First-principles data

Crystal & Symmetry & System & Method & Remark & Result \\
\hline
CaF2 & Fm-3m & Na on Ca's site, net spin 2 μB at charge +1 and 1 μB at charge 0 & r²SCAN & one charge would lose its carrier to a band; such values missed their lab check & effective phonon energy at charge +1, +1/0 configuration coordinate 28 meV; relaxation energy in charge state 0, from the equilibrium geometry of charge state +1 2.16 eV; Huang–Rhys factor in charge state 0, starting from the geometry of charge state +1 58; effective phonon energy at charge 0, +1/0 configuration coordinate 33 meV; FWHM at 0 K of the luminescence from electron capture by a centre of charge +1 0.60 eV \\
3C-carborundum & - & substitutional B impurity at the C site, net spin 2 μB at charge +1 and 1 μB at charge 0 & r²SCAN & one charge would lose its carrier to a band; such values missed their lab check & effective phonon energy at charge +1, +1/0 configuration coordinate 38 meV; relaxation energy in charge state 0, from the equilibrium geometry of charge state +1 0.23 eV; Huang–Rhys factor in charge state 0, starting from the geometry of charge state +1 3.4; effective phonon energy at charge 0, +1/0 configuration coordinate 55 meV; FWHM at 0 K of the luminescence from electron capture by a centre of charge +1 0.29 eV \\
2H-aluminium nitride & - & substitutional P impurity at the N site, net spin 0 μB at charge +2 and 1 μB at charge +1, in a metastable form at charge +2 & r²SCAN & one charge would lose its carrier to a band; one vibration describes it poorly; such values missed their lab check & effective phonon energy at charge +2, +2/+1 configuration coordinate 42 meV; Huang–Rhys factor in charge state +1, starting from the geometry of charge state +2 57; effective phonon energy at charge +1, +2/+1 configuration coordinate 54 meV; FWHM at 0 K of the luminescence from electron capture by a centre of charge +2 0.56 eV \\
wurtzite GaN & P63mc & Li on Ga's site next to Zn on Ga's site, net spin 2 μB at charge +1 and 1 μB at charge 0 & r²SCAN & the spin is unsure; such values missed their lab check & effective phonon energy at charge +1, +1/0 configuration coordinate 37 meV; relaxation energy in charge state 0, from the equilibrium geometry of charge state +1 0.87 eV; Huang–Rhys factor in charge state 0, starting from the geometry of charge state +1 19; effective phonon energy at charge 0, +1/0 configuration coordinate 42 meV; FWHM at 0 K of the luminescence from electron capture by a centre of charge +1 0.49 eV \\